{"formula": "In-Ga-Zn oxide (amorphous, 4:1:1 metal atomic ratio)", "case": "Zn atom (neighbours O at 1.87, 1.91 and 1.93 Å; nearest metal In at 3.05 Å; 1.96 Å from the defect) at an O vacancy holding one H (charge 0; as H on metal; the missing O was bonded to 1 In and 2 Ga; nearest metals In at 1.9 Å, Zn at 2.0 Å, In at 2.4 Å, In at 2.5 Å and Ga at 3.4 Å)", "xc": "HSE06 on r²SCAN geometries", "remark": "not checked against measurements; a learned potential made the glass; the structure isn't a minimum in HSE06; the isotropic part lacks core polarization; this form is never the stable one in HSE06", "isotropic ⁶⁷Zn hyperfine coupling [MHz]": 11.4, "principal ⁶⁷Zn hyperfine value (smallest in size) [MHz]": 5.1, "principal ⁶⁷Zn hyperfine value (middle in size) [MHz]": 7.1, "principal ⁶⁷Zn hyperfine value (largest in size) [MHz]": 21.9}
{"formula": "surface vacancy V_Cu on Al/Cu-terminated CuAl(20-1) (C2/m structure)", "case": "reconstructed within the 1×1 surface cell to the lowest energy found, bulk cell angle β = 125°", "xc": "PBEsol + transition-state theory with r²SCAN vibrations", "remark": "the same calculation in r2SCAN missed its lab check on pure metals' adatoms; this form of the face wouldn't be stable in equilibrium", "log10 of the defect's own diffusion coefficient in cm²/s at 300 °C (along [0-10])": -8.9}
{"formula": "gas-phase reaction InMe2(iPr) → InHMe2 + propene", "xc": "ωB97M(2)//PBE0-D3(BJ)", "remark": "not checked against measurements", "activation enthalpy at 298 K (one step) [kJ/mol]": 150.6}
{"formula": "substitutional Mg at the Ni site 0.7 Å below the Si-terminated NiSi2(111) surface", "case": "Mg moves off-site on relaxation", "xc": "rev-vdW-DF2", "height of Mg above the clean surface's top atoms [Å]": 1.22, "displacement of Mg from the lattice site [Å]": 1.94, "distance from Mg to the nearest Si [Å]": 2.60, "Bader charge of Mg [e]": 1.30, "largest displacement of a host atom [Å]": 0.18}
{"formula": "amorphous Ga2O3", "case": "Ga atom (with a share of the trapped electrons; neighbours O at 1.89, 1.91 and 1.93 Å; nearest metal Ga at 2.37 Å; 3.17 Å from the defect) at interstitial H (charge -1; as a hydroxyl; nearest metals Ga at 2.4 Å, Ga at 2.7 Å, Ga at 2.8 Å, Ga at 2.9 Å and Ga at 3.1 Å)", "xc": "LAK on r²SCAN geometries", "remark": "such values missed their lab check; a learned potential made the glass; metals trap two of the electrons, and in HSE06 such forms are almost never as stable as charge +1", "quadrupole coupling C_Q of ⁷¹Ga [MHz]": -29.0, "field-gradient asymmetry η": 0.30}
{"formula": "initially bare rutile SnO2(110) surface at HCl coverage of 2.3 nm⁻²", "case": "surface area of 1.29 nm² per cell", "xc": "r²SCAN+rVV10", "remark": "from a provisional projection; sensitive to the slab's thickness", "mean H-O ICOHP (added H bonded to 1 O) [eV]": -9.04, "mean H-O bond order ICOBI (added H bonded to 1 O)": 0.75}
{"formula": "an O vacancy in amorphous In-Ga-Zn oxide (In:Ga:Zn = 1:4:1)", "case": "174-atom sample no. 4", "xc": "r2SCAN", "remark": "a learned potential made the glass; not checked against measurements; the RPA puts such levels lower in energy", "transition level below conduction band (+2/0, between each charge's most stable site) [eV]": -0.03}
{"formula": "O(2×2)/Ru(0001) surface with hcp-site O at 1/4 ML coverage", "case": "surface Ru atom (bonded to O and 9 Ru, and to In of the adsorbate; 1.2 Å below the adsorbate-free surface's top heavy atom; one of 3 alike) beside intact adsorbed InMe3, at a coverage of 0.99/nm²", "xc": "r²SCAN ΔSCF on r²SCAN+rVV10 geometries", "remark": "its lab check passed, but had no case like this; at best metastable, as a reacted form is lower", "core-level Ru 3d5/2 binding energy (from the Fermi level, calibrated to one measured line) [eV]": 280.06, "core-level Ru 3d5/2 binding-energy shift (relative to the substrate's own line) [eV]": 0.07, "initial-state part of the Ru 3d5/2 shift (relative to the substrate's own line) [eV]": 0.13, "final-state (screening) part of the Ru 3d5/2 shift (relative to the substrate's own line) [eV]": -0.06}
{"formula": "addition MoO2Cl2(g) + H2(g) → Mo(OH)2Cl2(g)", "xc": "transition-state theory with Eckart tunneling on PBE0-D3(BJ)//ωB97X-D3(BJ)", "remark": "not checked against measurements; needs a change of spin, so may be far slower; may be far slower at low pressure; a path in another spin may be far faster", "log10 of the rate constant in cm³ molecule⁻¹ s⁻¹ (100 °C, singlet path, high-pressure limit)": -37.3, "log10 of the rate constant in cm³ molecule⁻¹ s⁻¹ (200 °C, singlet path, high-pressure limit)": -33.0, "log10 of the rate constant in cm³ molecule⁻¹ s⁻¹ (300 °C, singlet path, high-pressure limit)": -29.6, "log10 of the rate constant in cm³ molecule⁻¹ s⁻¹ (400 °C, singlet path, high-pressure limit)": -27.2}
{"formula": "wurtzite BeO with Mg on 41.7% of the cation sites", "case": "stress-free, one quasi-random Be28Mg20O48 cell, single domain", "xc": "HSE06", "remark": "not checked against measurements", "piezoelectric constant d33,f of a clamped film (along c) [pm/V]": 9.58}
{"formula": "wurtzite AlN", "case": "pair made of the H interstitial and a Ga substitutional on Al, charge +1, atom: Ga with 4 N at 1.93 to 1.95 Å, part of the defect", "xc": "PBEsol ΔSCF on r²SCAN geometries", "remark": "such values missed their lab check, which had only other elements", "core-level Ga 2p binding-energy shift (relative to Ga on Al's site at charge 0) [eV]": 0.48}
{"formula": "loss of H⁺ from the neutral complex [SbCl2(OH)(H2O)] to give [SbCl2(OH)2]⁻ in water", "xc": "DLPNO-CCSD(T)/CBS//B3LYP-D4 plus ωB97M-V/SMD solvation with no outer waters and a literature proton hydration energy", "remark": "the same calculation in ωB97M-V/SMD missed its lab check; the method's mean absolute error on like measurements is 4.4 log units", "pKa at 25 °C": 2.4}
{"formula": "gas-phase ion-pair dissociation e⁻ + IF6 → IF5⁺ + F⁻ + e⁻", "xc": "r²SCAN-D4//ωB97X-D3(BJ)", "remark": "not checked against measurements", "thermochemical threshold energy at 0 K [eV]": 10.49}
{"formula": "α-quartz SiO2", "sg": "P3221", "case": "Al on Si's site next to Ge on Si's site, charge -1, atom: Ge with 4 O at 1.70 to 1.76 Å, part of the defect", "xc": "r²SCAN ΔSCF", "remark": "such values missed their lab check", "core-level Ge 2p binding-energy shift (relative to Ge on Si's site at charge 0) [eV]": -1.30, "initial-state part of the Ge 2p shift (relative to Ge on Si's site at charge 0) [eV]": -1.30, "final-state (screening) part of the Ge 2p shift (relative to Ge on Si's site at charge 0) [eV]": 0.00}
{"formula": "5-layer stack of MoS2 in AbA CaC BcB CbC BaB stacking", "case": "sites labeled bottom to top, uppercase for anions and lowercase for cations", "xc": "r²SCAN+rVV10", "remark": "not checked against measurements", "mean electrostatic potential at layer 2's atoms minus layer 1's (from the bottom) [mV]": 62.7, "electron transfer upward from layer 1 to layer 2 [×10¹² cm⁻²]": -1.79, "mean electrostatic potential at layer 3's atoms minus layer 2's (from the bottom) [mV]": 55.6, "electron transfer upward from layer 2 to layer 3 [×10¹² cm⁻²]": -1.76, "mean electrostatic potential at layer 4's atoms minus layer 3's (from the bottom) [mV]": -0.3, "electron transfer upward from layer 3 to layer 4 [×10¹² cm⁻²]": 0.00}
{"formula": "tetragonal (P42/nmc) Hf0.5Zr0.5O2 with Ce on 12.5% of the cation sites", "case": "stress-free, one quasi-random Hf14Zr14Ce4O64 cell", "xc": "r2SCAN", "remark": "the same calculation in r2SCAN+rVV10 missed its lab check; the tetragonal cell is distorted, and is tetragonal only on average", "mean static permittivity (at fixed strain)": 44.4, "lowest principal static permittivity (at fixed strain)": 21.9, "middle principal static permittivity (at fixed strain)": 54.4, "highest principal static permittivity (at fixed strain)": 56.7}